Calculated properties

r²SCAN+rVV10 gives a gain peak (mostly the O-H stretch of hydrogen-bonded OH bonded to Si) in the infrared difference spectrum (after less before, reacting groups only, field normal to the surface, 20 cm-1 line width) of the step O-SiH3* + H2O → O-SiH2(OH)* + H2 (earlier: SiH3(NiPr2) binds at O-H and loses NiPr2 as HNiPr2) on amorphous InGaZnO4 with 6.9 OH per nm² (1.2 nm² cell) (remark: not checked against measurements; one small patch, and a learned potential made the glass; the product may have lower forms) an infrared intensity per cell of a single line as high as the gain peak of 17 km/mol.
r²SCAN predicts that Al$_2$Pt [Fm-3m, No. 225] (fluorite structure, strained along the (111) plane normal with transverse dimensions clamped) has a true stress at 18% elongation of 22.3 GPa, a true stress at 21% elongation of 22.7 GPa and a true stress at 24% elongation of 22.0 GPa.
transition-state theory with Eckart tunneling on ωB97M-V//ωB97X-D3(BJ) predicts that the reaction Zr(N(CH$_3$)$_2$)4(g) + SiH$_4$(g) → Zr(N(CH$_3$)$_2$)3(SiH$_3$)(g) + HN(CH$_3$)$_2$(g) (remark: not checked against measurements) has a log₁₀[k$_∞$(100 °C)/(cm³ molec⁻¹ s⁻¹)] of -28.4, a log₁₀[k$_∞$(200 °C)/(cm³ molec⁻¹ s⁻¹)] of -25.2, a log₁₀[k$_∞$(300 °C)/(cm³ molec⁻¹ s⁻¹)] of -23.0 and a log₁₀[k$_∞$(400 °C)/(cm³ molec⁻¹ s⁻¹)] of -21.4.
HSE06 predicts that the F dopant at the O site of amorphous In-Zn-O with cation ratio In:Zn = 1:3 (site: O, original first shell: 3 Zn at 1.95/2.00/2.03 Å + 1 In at 2.05 Å) (remark: a learned potential made the glass; not checked against measurements; one site in one model; includes a lasting rearrangement of the glass) has a Fermi level, counted upwards from the conduction band minimum, at which the ion takes two electrons and parts into a neutral O vacancy and a distant ion (charge +1) of 0.58 eV.
GGA-PBEsol predicts that the step along [011] on the (100) surface of Pt [Fm-3m, No. 225] (vicinal (5 -1 1), 6.9 Å terraces, step height 1 ML, no reconstruction, Pt site with CN = 8 for r$_{cut}$ = 3.32 Å) has a displacement Δz from the ideal bulk site along the outward normal of the vicinal surface of -0.05 Å, an average change from bulk in the lengths of bonds to neighboring atoms of -1.3 % and a centre of the occupied d band (ε$_d$ − E$_F$) of -2.70 eV.
r²SCAN+rVV10 gives wurtzite AlN with Ga on 4.17% of the cation sites and Gd on 4.17% of the cation sites (stress-free, one quasi-random Al44Ga2Gd2N48 cell) a mean atomic charge of Al from Bader analysis of 2.50 e, a mean atomic charge of Ga from Bader analysis of 1.64 e, a mean atomic charge of Gd from Bader analysis of 1.87 e and a mean atomic charge of N from Bader analysis of -2.44 e.
RPBE//r²SCAN+rVV10 predicts that the etch step *Zr + *NH2 + HF(g) → *Zr-F + NH3(g) (HF turning NH2 into NH3; once the site has reacted with 2 HF) on unpassivated ZrN(100) surface (1.36 nm² supercell) (remark: not checked against measurements) has an activation energy from the adsorbed state of 0.26 eV and a ΔE$_{TS}$ (relative to the separated reactants) of -0.11 eV.
r²SCAN gives an O atom (bonded to 4 Zn; 3.29 Å from the defect) at an O vacancy (charge +2; the missing O was bonded to 1 In and 2 Zn; nearest metals In at 2.1 Å, Zn at 2.3 Å, Zn at 2.4 Å, Zn at 3.1 Å and Zn at 3.1 Å) in a-InZnO (In:Zn = 1:5) (remark: not checked against measurements; a learned potential made the glass; without the cell's charged background, about 0.2 eV higher per unit of positive charge; with the core hole its sign may differ) an initial-state ΔBE(O 1s) vs. the O mean in the defect-free film of 0.56 eV and an O 1s binding energy shift in the initial-state approximation, relative to the same atom without the defect of 0.14 eV.
r²SCAN+rVV10 gives the short-circuited Ir/o-Hf$_{0.5}$Zr$_{0.5}$O$_2$/Ir heterostructure (polar Pca2_1 phase, all layers (111)-oriented) (6 cation planes thick, ordered alloy, fcc Ir strained to fit the film, abrupt single-domain model, polarization counted from cubic fluorite, polarized from bottom to top, with one O vacancy just above cation plane 1 from the bottom (by its place in the cubic fluorite), on a site that is threefold in the bulk, one per 45 Å², neutral cell, planes counted from the interface that the polarization points away from) (remark: not checked against measurements) an out-of-plane polar offset Δz(cation–anion) at cation plane 1 of -0.07 Å, an out-of-plane polar offset Δz(cation–anion) at cation plane 2 of 0.19 Å, an out-of-plane polar offset Δz(cation–anion) at cation plane 3 of 0.18 Å, an out-of-plane polar offset Δz(cation–anion) at cation plane 4 of 0.18 Å, an out-of-plane polar offset Δz(cation–anion) at cation plane 5 of 0.18 Å and an out-of-plane polar offset Δz(cation–anion) at cation plane 6 of 0.24 Å.
HSE06-D3(BJ)//r²SCAN+rVV10 predicts that a neutral Bi atom on Si's site in clean silicon (001) 2×1 surface under an equibiaxial in-plane strain of −1.5% (2.29 nm² supercell) (remark: r2SCAN+rVV10 missed its lab check; its electronic state is in doubt; may include the trapping of the dopant's carrier; the reference's carrier lies at the surface, so it depends on that one's depth) has a layer-9-to-layer-6 segregation energy, negative values favour segregation of -0.15 eV.
r²SCAN+rVV10//rev-vdW-DF2 predicts that the Al(C₂H₅)Cl₂* fragmentation step giving AlCl₂* + C₂H₅* on a RuAl(110) slab with an Al/Ru mixed termination (remark: the same calculation in rev-vdW-DF2 missed its lab check; the slab's lower magnetic state isn't used) has an E$_a$ from the adsorbed reactant of 0.43 eV and a TS energy vs. gas-phase reactant of -2.26 eV.
PBE0-D3(BJ) on r²SCAN+rVV10 geometries gives the reaction Na-O + H2 → Na-H + H-O of one molecule with one Na-O bond in Na$_2$Si$_2$O$_5$ in the amorphous state (lowest located in a site search for this bond type) (remark: barely checked against measurements; a learned potential made the glass; probably about 0.2 eV too low, to judge by coupled cluster on molecules; the search is unsure in glasses with a metal; the attacked bond doesn't fully break) a relative TS energy ΔE$_{TS}$ (w.r.t. the gas-phase reactant and guest-free glass) of 0.83 eV.